Formula; Space group; Case; Method; Remark; Result; experiment
SnCuPd₂; I4/mmm; biaxial ε_∥ = -3%, (010) plane; r2SCAN; -; "unit-cell edge length a 4.119 Å; c lattice constant 7.182 Å; crystallographic density D_x 10.80 g/cm³; mean distance to the closest neighbouring atom 2.732 Å; shortest Pd–X distance (X in the first shell) 2.732 Å; d_max from Pd to its first coordination shell 3.029 Å"; unstrained SnCuPd2 (cabriite, Pmmm): density = 11.1 g/cm³
FeMg₃O₄; Pm3̄m; -; r2SCAN; not the ground state; net magnetization 0.00 μ_B/atom; -
CdGa4Sb4Se; R3m; -; r2SCAN+SOC; -; E_f -0.33 eV atom⁻¹; -
MoPd6Al; P4/mmm; -; r2SCAN+rVV10; -; net magnetization 0.15 μ_B/atom; -
GaCuPd₄As; P4/mmm; -; HISS+SOC; -; computed E_g 0.00 eV; -
InMoHf₂; P4/mmm; -; PBEsol+DMFT; -; "long-time d-shell moment in the paramagnet (maximum over sites) 0.081 μB; instantaneous d-shell moment (maximum over sites) 1.679 μB; m*/m_band 1.043"; -
Zn₂PtNi₃La₄; Cm; -; r2SCAN; -; "density of states within about 0.4 eV of the Fermi energy 0.738 states/eV per atom; Hill shear modulus 21.26 GPa; VRH Young's modulus 58.58 GPa; highest Γ-point phonon frequency of the simulation cell 180.8 cm^-1; mixing enthalpy with respect to Immm La₂Ni₂Zn and Immm La₂Pt₂Zn -2.320 meV per atom; Poisson's ratio (Hill) 0.378"; -
AlGa₂P₂Sb; P3m1; external pressure of 6 GPa; PBEsol; -; "lowest ω_opt(Γ) (< 0 if imaginary) 42.03 cm^-1; isotropic average of the lattice thermal conductivity tensor at 300 K 15.29 W/m-K; basal-plane (⊥ c) lattice thermal conductivity at T = 300 K 18.19 W/m-K; κ_L along the c axis at 300 K 9.485 W/m-K; average lattice thermal conductivity of the isotopically pure crystal at 300 K 15.49 W/m-K"; -